Calculations on the ligand transfer F* + AlF(CH3)2 → CH3* + AlF2(CH3), which hands CH3 to a top Si atom (originally bonded to 3 O and 1 F) on α-cristobalite SiO2(101) with an F coverage of 4.9 nm⁻² (lateral cell area of 1.63 nm²) with transition-state theory on HSE06-D3(BJ)//r²SCAN+rVV10 (remark: r2SCAN+rVV10 missed its lab check on barriers; a higher saddle may lie on the way) yield a log10 of the rate of crossing the barrier in s⁻¹ (from the gas at 1 Torr, per free site, 150 °C) of -4.8, a log10 of the rate of crossing the barrier in s⁻¹ (from the gas at 1 Torr, per free site, 250 °C) of -4.0, a log10 of the rate of crossing the barrier in s⁻¹ (from the gas at 1 Torr, per free site, 350 °C) of -3.4, a log10 of the rate constant of crossing the barrier in s⁻¹ (from the adsorbed state, 150 °C) of 0.6, a log10 of the rate constant of crossing the barrier in s⁻¹ (from the adsorbed state, 250 °C) of 2.6 and a log10 of the rate constant of crossing the barrier in s⁻¹ (from the adsorbed state, 350 °C) of 3.9.